First-principles data

[RPBE//rev-vdW-DF2] reaction Mo((CH3)3CN)2(N(CH3)2)* → Mo((CH3)3CN)2* + N(CH3)2* on Mo(110): forward activation barrier from the adsorbed reactant = 0.41 eV
[r2SCAN+rVV10//rev-vdW-DF2] reaction Ru(EtCp)2* → Ru(cyclo[C(CHCH3)CHCHCHCH])(EtCp)* + H* on Ru(0001) precovered with 10.1 H per nm², slab area 1.59 × 10⁻¹⁴ cm² per cell (remark: the same calculation in rev-vdW-DF2 missed its lab check on clean surfaces' barriers; the search may have missed a lower arrangement of the layer): forward activation barrier from the adsorbed reactant = 0.47 eV, ΔΔE_TS (covered − clean, each vs. gas phase) = 0.32 eV